r²SCAN run on Y3PdZn3Si2 (space group P-62m) finished: density of states within about 0.2 eV of the Fermi level = 0.381 states/eV per atom
r²SCAN run on RhAuCuZn (space group F-43m) finished: formation energy = -0.2 eV/atom
rev-vdW-DF2 run on BaCuSi (space group P4/nmm), (100) surface, 6.2 Å film finished: work function = 2.5 eV
DFT-LDA run on TiSi2C3 (space group P3m1), point defect H(i) (q = 0), 54-atom supercell, elemental reference states (remark: doubtful: it includes the strain energy of another functional's geometry) finished: formation energy = 0.3 eV
PBEsol+DMFT run on MgVO2 (space group I41/amd) finished: largest lasting moment of a d shell in the paramagnet = 2.888 μB, largest instantaneous moment of a d shell = 2.967 μB
GGA-PBEsol run on TaNb2WC4 (space group R3m), (11-20) slab, t_film = 6.3 Å finished: density of states within about 0.2 eV of the Fermi level = 0.544 states/eV per atom
r²SCAN run on SrMgPd2 (space group R-3m), (10-10) surface, 7.8 Å film finished: mean distance to the nearest neighbour = 2.713 Å, distance between the film's outermost nuclei = 6.476 Å, shortest distance between two atoms = 2.553 Å
HISS run on body-centered cubic gold, point defect Nb(Au), 1 of 32 replaced (remark: doubtful: a missing or small moment may come from starting with too little spin, or none) finished: density of states within about 0.4 eV of the Fermi level = 0.270 states/eV per atom
HSE run on SnSb3 (space group Pmm2), point defect V(Sb) (q = 0) (next to 6 Sb), periodic cell with 32 atoms finished: density of states within about 0.4 eV of the Fermi level = 0.399 states/eV per atom
r²SCAN run on ordered HgS0.6Se0.4 (space group C2), (100) slab, t_film = 14.2 Å finished: ionization energy = 5.9 eV
TPSS run on Mg4Zr4ZnCd (space group Cmmm) finished: density of states within about 0.4 eV of the Fermi level = 0.818 states/eV per atom
HSE run on orthorhombic silver indium disulfide, (100) slab, t_film = 3.5 Å finished: surface energy = 0.3 J/m2